Calculations on Al(dmap)I2 adsorbed on Al/Cu-terminated η2-CuAl(001) (axes b < c < a) (dmap: 1-dimethylamino-2-propoxide) with detailed balance with unit sticking on r²SCAN+rVV10//rev-vdW-DF2 (remark: the same calculation in rev-vdW-DF2 missed its lab check on binding energies; some starts fell apart, so it may be short-lived) yield a base-10 logarithm of the desorption rate constant in s⁻¹ at 200 °C of -7.7, a base-10 logarithm of the desorption rate constant in s⁻¹ at 300 °C of -3.0 and a base-10 logarithm of the desorption rate constant in s⁻¹ at 400 °C of 0.2.
Calculations on CH2CHCHCH2 on Hf/N-terminated HfN(100) with detailed balance with unit sticking on rev-vdW-DF2 (remark: this method missed its lab check on binding energies) yield a base-10 logarithm of the desorption rate constant in s⁻¹ at 200 °C of -7.3, a base-10 logarithm of the desorption rate constant in s⁻¹ at 300 °C of -2.9 and a base-10 logarithm of the desorption rate constant in s⁻¹ at 400 °C of 0.1.
Calculations on Ir(CH2CHCH2)(CO)3 adsorbed on the Ir(100) surface with detailed balance with unit sticking on optB88-vdW//rev-vdW-DF2 (remark: the same calculation in rev-vdW-DF2 missed its lab check on binding energies) yield a base-10 logarithm of the desorption rate constant in s⁻¹ at 200 °C of -33.0, a base-10 logarithm of the desorption rate constant in s⁻¹ at 300 °C of -23.8 and a base-10 logarithm of the desorption rate constant in s⁻¹ at 400 °C of -17.4.
With detailed balance with unit sticking on r²SCAN+rVV10//rev-vdW-DF2, we obtain for [CH3][N]1[SiH]2[N]([CH3])[C]12[CH3] adsorbed on Ni(111) (remark: the same calculation in rev-vdW-DF2 missed its lab check on binding energies; some starts fell apart, so it may be short-lived) a base-10 logarithm of the desorption rate constant in s⁻¹ at 200 °C of -23.0, a base-10 logarithm of the desorption rate constant in s⁻¹ at 300 °C of -15.9 and a base-10 logarithm of the desorption rate constant in s⁻¹ at 400 °C of -10.9.
With detailed balance with unit sticking on r²SCAN+rVV10//rev-vdW-DF2, we obtain for SiF2/ZrSi2(021) (c < a < b setting, Si-terminated) (remark: the same calculation in rev-vdW-DF2 missed its lab check on binding energies) a base-10 logarithm of the desorption rate constant in s⁻¹ at 200 °C of -9.6, a base-10 logarithm of the desorption rate constant in s⁻¹ at 300 °C of -5.0 and a base-10 logarithm of the desorption rate constant in s⁻¹ at 400 °C of -1.9.
With detailed balance with unit sticking on rev-vdW-DF2, we obtain for AlH2(dmap) adsorbed on Al-terminated Ni2Al3(10-11) (dmap: 1-dimethylamino-2-propoxide) (remark: this method missed its lab check on binding energies) a base-10 logarithm of the desorption rate constant in s⁻¹ at 200 °C of -7.2, a base-10 logarithm of the desorption rate constant in s⁻¹ at 300 °C of -2.6 and a base-10 logarithm of the desorption rate constant in s⁻¹ at 400 °C of 0.5.
Calculations on SiH3CH3 on a C54 TiSi2(131) surface terminated by both Si and Ti atoms (indexed with a < b < c) with detailed balance with unit sticking on RPBE//rev-vdW-DF2 (remark: the same calculation in rev-vdW-DF2 missed its lab check on binding energies) yield a base-10 logarithm of the desorption rate constant in s⁻¹ at 200 °C of 12.7, a base-10 logarithm of the desorption rate constant in s⁻¹ at 300 °C of 13.3 and a base-10 logarithm of the desorption rate constant in s⁻¹ at 400 °C of 13.7.
With detailed balance with unit sticking on r²SCAN+rVV10//rev-vdW-DF2, we obtain for CH3CH(CH3)CH3 on Al/Ru-terminated RuAl(110) (remark: the same calculation in rev-vdW-DF2 missed its lab check on binding energies; the slab's lower magnetic state isn't used) a base-10 logarithm of the desorption rate constant in s⁻¹ at 200 °C of 8.9, a base-10 logarithm of the desorption rate constant in s⁻¹ at 300 °C of 10.0 and a base-10 logarithm of the desorption rate constant in s⁻¹ at 400 °C of 10.7.
With detailed balance with unit sticking on optB88-vdW//rev-vdW-DF2, we obtain for AlH2(Me-amd) adsorbed on Al/Ni-terminated NiAl(110) (Me-amd: N,N'-dimethylacetamidinate) (remark: the same calculation in rev-vdW-DF2 missed its lab check on binding energies) a base-10 logarithm of the desorption rate constant in s⁻¹ at 300 °C of -0.2 and a base-10 logarithm of the desorption rate constant in s⁻¹ at 400 °C of 2.3.
With detailed balance with unit sticking on r²SCAN+rVV10//rev-vdW-DF2, we obtain for HCl adsorbed on θ-CuAl2(101) (Al/Cu-terminated) (remark: the same calculation in rev-vdW-DF2 missed its lab check on binding energies) a base-10 logarithm of the desorption rate constant in s⁻¹ at 200 °C of 11.6, a base-10 logarithm of the desorption rate constant in s⁻¹ at 300 °C of 12.0 and a base-10 logarithm of the desorption rate constant in s⁻¹ at 400 °C of 12.2.
With detailed balance with unit sticking on optB88-vdW//rev-vdW-DF2, we obtain for single-atom I adsorbate on the Pt(111) facet (remark: the same calculation in rev-vdW-DF2 missed its lab check on binding energies) a base-10 logarithm of the desorption rate constant in s⁻¹ at 200 °C of -16.0, a base-10 logarithm of the desorption rate constant in s⁻¹ at 300 °C of -10.7 and a base-10 logarithm of the desorption rate constant in s⁻¹ at 400 °C of -7.0.